Calculated properties

We ran DFT (r2SCAN) on InAuAgBa in R3m and found that its energy of formation is -0.49 eV per atom.
When Ga2InAg4 in Cmmm is calculated with DFT (r2SCAN), the energy of formation is 0.03 eV per atom.
When RaSrAmSbO6 in P-1 is calculated with DFT (r2SCAN), the energy of formation is -2.68 eV per atom.
We ran DFT (r2SCAN) on Ta2Mn3S8 in Pbam and found that its energy of formation is -1.02 eV per atom.